DFT results

Os2IrTe6 (Pnma), compare: mixture by GGA-PBEsol => PBEsol equilibrium volume 23.36 A^3/atom, PBEsol formation enthalpy ΔHf at 0 K -0.140 eV/atom
Ga2BeO4 (P21/m), compare: mixture by GGA-PBEsol => PBEsol equilibrium volume 11.27 A^3/atom, PBEsol formation enthalpy ΔHf at 0 K -2.126 eV/atom